First-principles data

According to rev-vdW-DF2//PBE0-D3(BJ), the gas-phase reaction Al(CH3CH(CH3)O)(N(CH3)2)2 → AlH(N(CH3)2)2 + CH3C(CH3)O (remark: not checked against measurements) has an enthalpy of reaction at 298 K of 157.2 kJ/mol.

According to ωB97X-D3(BJ), gaseous AuMe(PH3) (name: methyl(phosphine)gold) has a zero point energy (ZPE) of 1.730 eV.

According to RPBE//rev-vdW-DF2, RuO₄ adsorbed on the Ru(0001) surface precovered with 9.8 × 10^14 O atoms/cm² (1.02 nm² cell) (remark: the same calculation in rev-vdW-DF2 missed its lab check on clean surfaces; an adsorbed state may be short-lived; it may split as it lands; a ligand has nearly left the adsorbed molecule; it binds differently on the clean surface) has an E_ads − E_ads(clean surface), positive if weaker of 2.31 eV.

At the r2SCAN with semicore states level, an In atom (bonded to 4 O at 1.99 to 2.17 Å) in amorphous phase of In-Ga-Zn-O with 2:1:1 cation stoichiometry (defect-free, quenched sample 5) (remark: such values missed their lab check, which had only other elements; a learned potential made the glass) shows a nuclear quadrupole interaction constant C_Q(¹¹⁵In) of -306 MHz.

According to a mean-field microkinetic model on rev-vdW-DF2 (worse than guessing on published processes), thermal CoAl ALD (starting surface: Al/Co-terminated CoAl(110), dose order: Co(acac)3, AlI₃, H₂) (doses: 10 Pa for 2 s then 100 Pa for 10 s then 100 Pa for 10 s, with 5 s purges, acac: acetylacetonate) (remark: this model missed its lab check; the model has no sink for the precursor's carbon, so any that stays limits growth; no sign that the precursor is stable; rests on which adsorbates are assumed to crowd each other; the precursor may go on decomposing, so the real window may end far lower; the film may be impure; by-products leave only because the model's crowding weakens their binding) has an upper temperature limit of the ALD window (scanned from 50 to 400 °C) of 400 °C.

According to RPBE-D3//r2SCAN+rVV10, hexafluoroacetylacetone (enol) adsorbed on β-Si3N4(0001) with 6.0 NH2 and 6.0 NH per nm² (coverage 0.67 per nm², reacted: split into C5HO2F6 (unbound) and H (on N), 1 O-H bond opened) (remark: not checked against measurements; other products may be lower) has a reaction energy for chemisorption from the gas, with reaction at the surface (negative = exothermic) of -1.27 eV.

According to ωB97M-V//ωB97X-D3(BJ), the gas-phase dissociation Re(O)Me⁻ → ReMe + O⁻ (remark: not checked against measurements; includes a large, rough spin-orbit shift; a ground state's spin is unsure) has a dissociation energy D_0 of 5.94 eV.

At the transition-state theory on r2SCAN+rVV10 (no better than guessing on published processes) level, the initial uptake of MoOCl4 after the inhibitor pyridine (100 Pa; a layer with a one-molecule gap in each cell wherever it stays) on clean TiN(100) versus amorphous Al₂O₃ with a surface OH density of 7.2 per nm² (precursor at 10 Pa) (remark: this method missed its lab check on sticking probabilities; first steps on ideal surfaces, not a film's selectivity; one patch of a glass that a learned potential made; the slab has a lower form; this approach missed its lab check on selectivity; uptake on TiN(100) may be too high) shows a log₁₀ of the uptake-rate ratio of TiN(100) to Al₂O₃ at 250 °C of 0.0 and a log₁₀ of the uptake-rate ratio of TiN(100) to Al₂O₃ at 400 °C of 0.0.

According to HISS, Sb on Si's site next to a vacancy of Si in diamond cubic Si in Fd-3m (net spin 1 μB at charge 0 and 0 μB at charge -1, in a metastable form at charge 0) (remark: the spin is unsure; may be a broken-symmetry spin state; it has rearranged away from the named sites; a lower electronic state was found; such values missed their lab check) has a Franck–Condon energy EFC in final charge state 0, from the ground-state geometry of initial charge state -1 of 0.50 eV and a Franck–Condon energy EFC in final charge state -1, from the ground-state geometry of initial charge state 0 of 0.57 eV.

At the ωB97X-D3(BJ) level, the transition state for conversion of Ni(CH₂CHCH₂)₂ and HCOOH into Ni(CH₂CHCH₂)(HCOO) and CH₃CHCH₂ by homogeneous vapor-phase protonolysis (singlet path) shows a bond-forming H···C distance of 1.41 Å and a Mayer bond order of the forming H-C bond of 0.44.

According to r2SCAN on r2SCAN+rVV10 geometries, the reaction Si-N + H2 → Si-H + H-N of one molecule with one Si-N bond in amorphous SiOCN with 11 at.% H (Si₄₀O₄₀N₁₈C₁₀H₁₄ model) (at one 1.73 Å bond picked for a low transition state, with the attacked Si bonded to 2 O, 1 N and 1 C, and the leaving N to 3 Si at angles of 107° and 135° to the bond) (remark: the same calculation in r2SCAN+rVV10 missed its lab check on reaction energies; the glass is a bond-switching model; the attacked bond doesn't fully break) has an energy change on reaction, starting from the free gas and the gas-free glass (negative when favoured) of 1.57 eV.

According to rev-vdW-DF2, the reaction Ti(CH3CH(CH3)O)N* + H* → TiN* + CH3CH(CH3)OH* on N/Ti-terminated TiN(100) (remark: this method missed its lab check; the saddle is only one stage's, and another may be higher; DFT didn't follow the whole path) has an energy barrier measured from the isolated adsorbed reactants of 1.81 eV.